PET-MAD-S 1.6 (machine-learned potential) predicts that AlB2-type ScZn2 has a VRH shear modulus G of 46.48 GPa, an isotropic Young's modulus in the Voigt–Reuss–Hill (VRH) scheme of 115.6 GPa, a C11 of 160.0 GPa, a C12 of 43.04 GPa, a C13 of 43.34 GPa and a C33 of 107.1 GPa.
Experiment gives Se2Sn (P-3m1) a formation enthalpy of -124.7 kJ/mol (298 K). PET-OMat-S (machine-learned potential) predicts that Se2Sn in R-3m, rhombohedral (remark: doubtful: it includes the strain energy of another functional's geometry) has a formation energy of -0.34 eV/atom.